Formula	Case	Method	Nearest-neighbor Ar-Hf distance (charge state +4) [Å]	Nearest-neighbor Ar-O distance (charge state 0) [Å]	Nearest-neighbor Ar-O distance (charge state -2) [Å]
ferroelectric orthorhombic hafnium dioxide	interstitial argon atom (Ar(i))	DFT-HSE06	2.43	2.39	2.39